DFT results

the gas-phase dissociation RuCl(CO)3⁻ → Ru(CO)3⁻ + Cl was studied in ωB97M-V//ωB97X-D3(BJ) (remark: not checked against measurements; unsure, as CCSD(T) disagrees), where its dissociation energy at 0 K equals 4.64 eV.

Within ωB97M-V//ωB97X-D3(BJ), the InClBr + Br⁺ dissociation channel of isolated InClBr2⁺ (remark: not checked against measurements) is found to have a dissociation energy at 0 K of 4.50 eV.